Simulation summary

AlAgAu₂ (110) surface (space group P4/mmm), d_slab = 8.7 Å / DFT (LDA) / electron work function 4.94 eV
Ir3Cu2 (space group R-3m) / DFT (r2SCAN) / volume 13.3 Å³/atom
Sc₄SbTe₃ (space group Pmm2) / hybrid DFT (HSE06) / density of electronic states g(E) within roughly 0.4 eV on either side of the Fermi level 0.430 states/eV per atom
A15 AlNb₃, Ni incorporated on the Al sublattice (NiAl), 1 out of 8 / DFT (r2SCAN) / density of electronic states g(E) within roughly 0.4 eV on either side of the Fermi level 1.159 states/eV per atom
Ni₃Pt₂Co₃ (space group P4̄m2), Fe incorporated on the Co sublattice (FeCo) (next to 2 Co, 6 Ni and 4 Pt), 1 out of 12 / SevenNet-l3i5 (machine-learned potential) / substitution energy 0.02 eV
AlZnRhIr (110) surface (space group F4̄3m), d_slab = 10.5 Å / DFT (r2SCAN) / surface energy 2.20 J/m^2
SrO4Cl2, neutral Sr vacancy in a sheet, 28-atom cell, from the pure elements / WC / formation energy E_f 8.78 eV
AlNi₂P (space group P2₁/c) / DFT (r2SCAN) / minimum atomic pair distance r_min 2.216 Å
Ir₂SrBa (space group Pmc2₁) / PET-OMat-S (machine-learned potential) / volume 30.1 Å³/atom
Bi₂S₂Se (space group R3̄m) / r2SCAN+D3(BJ) / volume 27.1 Å³/atom
Fe₂ThGe₂ (space group I4/mmm) / DFT (r2SCAN) / density of electronic states g(E) within roughly 0.2 eV on either side of the Fermi level 0.622 states/eV per atom
Al₃Pd₂Co (space group P4/mmm), Au incorporated on the Co sublattice (AuCo), 1 out of 4 / DFT (r2SCAN) / substitution energy 0.51 eV
Ir₃Ti (space group P6₃/mmc), vanadium incorporated on the Ti sublattice, 1 out of 6 / DFT (r2SCAN) / lattice constant a 5.471 Å / c lattice constant 4.392 Å / avg. dopant–NN distance (12 neighbors) 2.707 Å / per-atom volume change ΔV/V_0 -0.674 %
TaNi4Ga (space group C2/m), (010) surface, 11.7 Å film / vdW-DF2 / electron work function 5.07 eV
IrLaSbO (100) surface (space group P4/nmm), d_slab = 6.3 Å / vdW-DF-C09 / density of electronic states g(E) within roughly 0.2 eV on either side of the Fermi level 0.522 states/eV per atom
In₅PAs₄ (100) surface (space group Imm2), d_slab = 6.4 Å / DFT (r2SCAN) / CBM depth below vacuum 4.42 eV
Zr2VMo2Ir (space group Cmcm) / DFT (r2SCAN) / formation energy -0.43 eV/atom
SrNi2Si2N (space group I4/mmm), (100) surface, 9.5 Å film / DFT (PBEsol) / density of electronic states g(E) within roughly 0.2 eV on either side of the Fermi level 0.486 states/eV per atom
ReBa₂LiN₄ (space group P2₁/m), W incorporated on the Re sublattice (WRe), with 12.5% tungsten / hybrid DFT (HSE06) / lattice constant a 6.530 Å / b-axis lattice constant 5.995 Å / c lattice constant 7.525 Å / avg. dopant–NN distance (4 neighbors) 1.863 Å / per-atom volume change ΔV/V_0 0.430 %
Sn₃FeLa (100) surface (space group I4mm), d_slab = 4.7 Å / DFT (PBEsol) / total magnetic moment per atom 0.52 μB/atom
Bi₂Sb₂STe₅ (space group P1̄), P incorporated on the Sb sublattice (PSb), 1 out of 6 / HSE06+D3(BJ) / calculated widest band gap in the vicinity of the Fermi level 0.413 eV / calculated HOMO-LUMO gap 0.413 eV
Nb₃Sc₂Ge₃ (space group Amm2), Sb incorporated on the Ge sublattice (SbGe) (site 2 of 4), 1 out of 12 / r2SCAN+rVV10 / density of electronic states g(E) within roughly 0.4 eV on either side of the Fermi level 0.501 states/eV per atom
ZnCu₂RuY₄ (112̄0) surface (space group R3̄m), d_slab = 9.7 Å / r2SCAN+D3(BJ) / density of electronic states g(E) within roughly 0.2 eV on either side of the Fermi level 0.761 states/eV per atom
Co₆Ru (space group R3̄m), Fe incorporated on the Co sublattice (FeCo) (site 3 of 3), with 16.7% iron / DFT (r2SCAN) / density of electronic states g(E) within roughly 0.4 eV on either side of the Fermi level 0.859 states/eV per atom / spin polarization ratio near the Fermi energy -45.75 % / total spin magnetic moment of the cell 12.93 Bohr magnetons / max. atomic spin moment m_s 2.901 Bohr magnetons
Sc2InN (space group P63/mmc), (10-10) surface, 14.0 Å film / r2SCAN+SOC / density of electronic states g(E) within roughly 0.2 eV on either side of the Fermi level 0.635 states/eV per atom
InHg₂AgSeS₃ (space group Cm) / mBEEF / formation energy -0.34 eV/atom
V₂WO₆ (space group P4₂/mnm), Se incorporated on the vanadium sublattice (Se_V), 1 out of 8 / DFT (PBEsol) (remark: doubtful: the cell isn't fully relaxed) / density of electronic states g(E) within roughly 0.4 eV on either side of the Fermi level 0.463 states/eV per atom / spin polarization ratio near the Fermi energy 46.35 % / total spin magnetic moment of the cell 11.22 Bohr magnetons / max. atomic spin moment m_s 1.368 Bohr magnetons
NbTa₁₁Se₄₈I₄ (space group P2) / DFT (r2SCAN) / volume 28.3 Å³/atom
CuMgP (space group F4̄3m), neutral P vacancy (VP), 24-atom simulation cell, with respect to the elemental phases / hybrid DFT (HSE06) (remark: doubtful: it includes the strain energy of another functional's geometry) / formation energy E_f 2.26 eV
Cu₂LaF₆ (010) surface (space group C2/m), d_slab = 4.1 Å / HISS (remark: doubtful: the cells may be in different spin or electronic states, so their differences needn't come from the stated change) / CBM depth below vacuum 4.74 eV
Sc5Ge3 (space group P63/mcm), W substituting for Sc (8-fold site), 1 in 20 / SOGGA11 / substitution energy 2.13 eV
RhRu₂Ta (space group P4/mmm), neutral Rh-on-Ta antisite (RhTa), 32-atom simulation cell, with respect to the elemental phases / DFT (PBEsol) / formation energy E_f 1.97 eV